Crystal  Space group  Case  Method  Remark  Result
NbRuCoAg  Pmmm  Au substituting for Co, 1 in 8  r2SCAN  -  lattice constant a 3.639 Å; lattice constant b 3.884 Å; lattice constant c 4.181 Å; mean distance from the doped site to its 12 nearest neighbours 2.824 Å; change in volume per atom 1.391 %
CdGa4Sb4S  R3m  (11-20) surface, 6.4 Å film  PBEsol  -  ionization potential 4.80 eV
HfNb2WSi2  Fmm2  -  r2SCAN  -  lattice constant a 5.098 Å; lattice constant b 8.747 Å; lattice constant c 8.753 Å; density 10.28 g/cm³; mean distance to the nearest neighbour 2.610 Å; mean distance from Nb to its 15 nearest neighbours 3.032 Å
GeSi15  R3  -  LAK  doubtful  density of states within about 0.4 eV of the Fermi level 0.047 states/eV per atom
La2Fe2CSi2  C2/m  -  LDA  -  density of states within about 0.4 eV of the Fermi level 0.538 states/eV per atom
Zr2Pd9Al  P4/mmm  tantalum substituting for zirconium, 1 of 4 replaced  r2SCAN  -  substitution energy 1.38 eV
Cd2OSe  I-42d  -  r2SCAN  -  formation energy -0.92 eV/atom
GaAl2N3  Cc  (0 1 0) facet, 9.4 Å slab  r²SCAN+rVV10+SOC  -  electron affinity 3.17 eV